compound & symmetry & functional & result & measured \\
\hline
LiMgAgC₄ & Cm & DFT-r2SCAN & magnetization M 0.00 Bohr magnetons per atom & - \\
MnF₄ & I4₁/a & DFT-HSE06 & magnetization M 0.00 Bohr magnetons per atom & - \\
LiLa₂BiI₆ & Cm & r²SCAN+D4 & crystal density 5.25 g/cm³; decomposition energy (negative if stable) 45 meV per atom & - \\
MgMn2ReO6 & R3 & PBE+U & volume per atom 11.5 A^3/atom & - \\
NaLa2TaO6 & R3 & r²SCANh & formation energy per atom -3.34 eV per atom & - \\
FeAlO₃ & R32 & r²SCAN+U & largest atomic magnetic moment 3.94 μB; J_s 0.00 T; energy change from FM to the most stable non-FM ordering -232.4 meV per magnetic atom & FeAlO3 (orthorhombic, Pna21): saturation moment per atom = 0.08 μB (powder, approximate, spontaneous magnetization per Fe) \\
Na2HgO2 & I4/mmm & DFT-PBE & bulk modulus B 42 GPa & - \\
TaReGe & Pnma & DFT-PBE & calculated energy band gap 0.00 eV & - \\